Calculated properties

clean Ge(111)-(2×2) with adatoms, reaction PH2C(CH3)3(g) → PHC(CH3)3* + H* (dissociative adsorption; PHC(CH3)3 goes to the Ge rest atom and H to the Ge adatom) at an adatom and the nearest rest atom (bare Ge and bare Ge), periodic surface cell, 1.66 nm² by r2SCAN+rVV10 → P–Ge distance for the bond formed in the reaction, in the product 2.34 Å, H–Ge distance for the bond formed in the reaction, in the product 1.55 Å